Simulation summary

* Cs3Au2Br [P4/mmm], (110) surface, 8.9 Å film: HSE06 theoretical E_gap 2.4 eV
* TiSn3S8 [P2/m], sheet, 2 layers: N12-SX theoretical E_gap 1.4 eV
* Al₃NiRu₂(110) [P4/mmm, No. 123], thickness t = 8.4 Å: PBEsol theoretical E_gap 0.0 eV
* CdI₂ [P3̄m1, No. 164], two-dimensional (2D) nanosheet, layer number N = 1: HSE03 theoretical E_gap 3.3 eV [measured: bulk CdI2 (phase not stated): band gap 3.1 eV (bulk)]